CuSe [P-3m1], (0001) surface
functional: DFT (r2SCAN)
work function: 5.54 eV

Al2 Li1 Mg1 [I4/mmm, No. 139], (111) slab
functional: DFT (r2SCAN)
surface energy: 0.85 J/m²

Hg1 S4 Ti3 [P2, No. 3]
functional: DFT (r2SCAN)
formation energy: -1.39 eV per atom

Hf1 Na2 Nb1 O12 P1 Si2 [Cc, No. 9]
functional: the study of doping limits (r2SCAN, against HSE06's band edges)
p-type doping limit above the valence-band top: 2.61 eV

Ba12Zn11PdZr2S28 [P1]
functional: HSEsol
net magnetic moment: 0.00 μB per atom

Cs1 Mo1 O7 Re1 [Cmc2$_{1}$, No. 36]
functional: r2SCAN+U+rVV10
volume: 15.6 Å³ per atom

Ca1 Mg1 Si1 [Pnma, No. 62]
functional: DFT (r2SCAN)
net magnetic moment: 0.00 μB per atom

Au2 In1 Te6 [P$\bar{3}$1m, No. 162]
functional: DFT (r2SCAN)
density: 8.51 g/cm³
energy above competing phases: 91 meV/atom
cohesive energy: 2.63 eV/atom
states at Fermi level: 0.51 per eV per atom